{"formula": "Zr4Al", "sg": "I4/m", "xc": "DFT-r2SCAN", "remark": "doubtful", "basal-plane resistivity due to electron-phonon scattering at room temperature [μΩ cm]": 121.5, "c-axis resistivity due to electron-phonon scattering at room temperature [μΩ cm]": 92.15, "λ": 1.192, "average distance an electron travels between collisions at room temperature [nm]": 1.367}